* beta-Ga2O3 in C2/m, C on O's site next to Li on Ga's site, charge +2, on the O site with 3 Ga at 1.84 to 1.94 Å, the O site with 4 Ga at 1.87 to 2.07 Å and the Ga site with 6 O at 1.94 to 2.08 Å: DFT (r2SCAN) (remark: such values missed their lab check) O 1s initial-state CLS (binding-energy scale, perfect-crystal reference) of one atom at a distance of 3.5 Å from the defect centre 1.14 eV, O 1s initial-state CLS (binding-energy scale, perfect-crystal reference) of one atom at a distance of 4.2 Å from the defect centre 0.68 eV
* AlCl3 adsorbed on Al-terminated γ-TiAl(110) precovered with 17.5 Al per nm², 1.37 nm² cell: r2SCAN+rVV10//rev-vdW-DF2 (remark: the same calculation in rev-vdW-DF2 missed its lab check on clean surfaces; the slab's lower magnetic state isn't used) adsorption energy (negative values indicate binding) -1.52 eV, change in adsorbate binding energy from the clean surface (positive = weakened, negative = strengthened) 0.60 eV
* orthorhombic Sb2Se3 in Pnma, interstitial Ta: hybrid DFT (HSE06) (remark: this charge state isn't settled) r_min(Ta–Se), charge state q = +5 2.40 Å, r_min(Ta–Se), charge state q = -1 2.34 Å
* otherwise H-covered Si(110), band of the rock of GeH3 bonded to Ge (mixed with the motion of the slab's own bonds; one mode per cell) at the reacting site after the step Ge2H6(g) → Ge2H5* + H* (at two bonded surface atoms (bare Si and bare Si)), 1.3 nm² cell: DFT (PBEsol) (remark: the product may have lower forms) ω_harm 431 1/cm
* clean GaN(0001̄) 2x2, Ga adatom model, reaction AsH3(g) → AsH2* + H* (dissociative adsorption; AsH2 goes to the Ga adatom and H to the N rest atom) at an adatom and the nearest rest atom (bare Ga and bare N), A = 1.05 nm² per surface cell: rev-vdW-DF2//r2SCAN+rVV10 (remark: not checked against measurements) adsorption energy before reaction (negative if bound) -0.57 eV, E(product) − E(separated reactants) -3.17 eV
* bare (0001) face of alpha-phase Al₂O₃, etch step SF6(g) → 3 F (each on 1 Al) + SF3 (near the surface, with no covalent bond to it), where the SF3 is held as a cation (SF6 breaking its S-F bond), surface area of 1.37 nm² per cell: transition-state theory on rev-vdW-DF2//r2SCAN+rVV10 (remark: not checked against measurements; a spin crossing wasn't calculated; the saddle may be that of another motion) log10 of the rate per empty site in s⁻¹ for gas-phase reactant at 1 Torr crossing the barrier at 25 °C 2.1, log10 of the rate per empty site in s⁻¹ for gas-phase reactant at 1 Torr crossing the barrier at 250 °C 3.0, log10 of the rate per empty site in s⁻¹ for gas-phase reactant at 1 Torr crossing the barrier at 600 °C 3.7, log10 of the rate constant (s⁻¹) from the adsorbed state at 25 °C 8.4, log10 of the rate constant (s⁻¹) from the adsorbed state at 250 °C 11.0
* transfer of one chlorine atom from SiH₂Cl₂* to the surface, leaving SiH₂Cl*, on NiSi(111) (Ni/Si-terminated, 8.6 preadsorbed CO/nm²), in-plane cell area 1.16 nm²: harmonic transition-state theory on rev-vdW-DF2 (remark: this method missed its lab check on clean surfaces' barriers; the surface itself rearranges; the layer rearranges into a higher form than its reference, and a lower one may exist; the barrier may be too high, as the path starts above the reactants' lowest state) 300 °C reverse rate constant per site at unit coverages, log10(k/s⁻¹) -15.6
* gas-phase dissociative ionization e⁻ + SiF(OMe)3 → Si(OMe)3⁺ + F + 2 e⁻: CCSD(T)//ωB97X-D3(BJ) (remark: not checked against measurements) thermodynamic threshold (T = 0 K) 13.14 eV
* Mo3Al in Pm-3n, interstitial B, most stable site, B next to 5 Mo and 2 Al: DFT (r2SCAN) smallest ħω of the three localized B modes in a rigid host lattice 49 meV, ħω_2 of B in the frozen host (ω1 ≤ ω2 ≤ ω3) 55 meV, highest of the three localised-mode energies of boron (frozen host) 124 meV
* Re at the (112̄1)[11̄00] symmetric tilt grain boundary of hcp Ru, replacing the most tightly squeezed ruthenium atom, one solute atom for every 0.84 nm²: DFT (r2SCAN) (remark: this method missed its lab check) impurity segregation energy with respect to the substitutional position in bulk Ru (negative = attractive) -0.02 eV
* TS of the protolysis Ta(CH₃)₃Cl₂(g) + CH₃SH(g) → Ta(CH₃S)(CH₃)₃Cl(g) + HCl(g), on the singlet potential energy surface: ωB97X-D3(BJ) distance between the Ta and Cl atoms of the bond being broken 3.03 Å, Mayer bond order of the breaking Ta–Cl bond 0.29, distance between the H and S atoms of the bond being broken 1.87 Å, Mayer bond order of the breaking H–S bond 0.24, length of the forming Ta–S bond 2.50 Å, BO_Mayer(Ta–S) of the forming bond 0.89
* H_i near the interfaces of HfO₂ with a SiO₂ interlayer on Si(001), 0.5 Å into the a-SiO₂ layer from interface 4 with the lower (001) face of Si, bonds to 1 O when charged +1, to 1 Si when charged -1: hybrid DFT (HSE06) (remark: one site in one model; its depth differs with its charge; this method missed its lab check; includes rebonding) ΔQ (+1/-1) 11.0 amu^½ Å
* cubic Co in Fm3̄m, #225, adsorbed Cl* on the (111) facet, Cl in a mid-terrace hcp site on unreconstructed vicinal (332), coordinated to 3 terrace Co, close-packed B-type steps (triangular microfacet), terrace width 11.3 Å, one Cl per 7.3 Å of step: RPBE on rescaled PBEsol geometries atomic magnetic moment of chlorine 0.1 μ_B
* atomic carbon incorporated interstitially just below the Sc-terminated (010) facet of ScSi, c < a < b axes, C loading 1.7 atoms/nm², preferred subsurface site, 2.15–4.3 Å deep: rev-vdW-DF2 (remark: run without spin, though it may be magnetic) lowest of the three vibrational frequencies of C (host atoms fixed) 476 1/cm, C vibrational frequency (second highest of three modes, frozen lattice) 480 1/cm, wavenumber ν̃ of the highest of three localised carbon vibrations in a static lattice 580 1/cm
* a shorted capacitor of wurtzite Al0.67Sc0.33N (0001) between W(110) electrodes, 8 cation planes thick, ordered alloy with zigzag chains of the rarer cation, bcc W strained to fit the film, abrupt single-domain model, polarized from bottom to top, with one N moved from the film's outermost layer into the electrode at the top interface, one per 83 Å², neutral cell, planes counted from the interface that the polarization points away from: r2SCAN+rVV10 (remark: not checked against measurements) Bader charge averaged over the cations in cation plane 1 2.18 e, Bader charge averaged over the cations in cation plane 2 2.22 e, Bader charge averaged over the cations in cation plane 3 2.23 e, Bader charge averaged over the cations in cation plane 4 2.23 e, Bader charge averaged over the cations in cation plane 5 2.23 e, Bader charge averaged over the cations in cation plane 6 2.22 e
* S at the Σ5 (210)[001] symmetric tilt grain boundary in bcc W, substituting for W, 1.11 solute atoms per nm²: DFT (r2SCAN) minimum S-W distance 2.37 Å, net Bader charge of the S solute atom -1.24 e, GB expansion along the plane normal, referenced to the clean GB -0.04 Å